Computed values

| formula | case | method | remark | core-level C 1s binding-energy shift (relative to C bonded to 3 H and C in gaseous tBuCOOH) [eV] |
|---|---|---|---|---|
| OH-terminated amorphous SiO2 (4.1 OH nm⁻²) | C atom (in a molecule with no bond to the surface; bonded to 3 H and C; one of 3 alike) of intact adsorbed tBuCOOH, surface concentration Γ = 0.69 nm⁻² | PBEsol ΔSCF on r2SCAN+rVV10 geometries | not checked against measurements; one small patch, and a learned potential made the glass; the surface is metastable, as it has a lower form | -0.63 |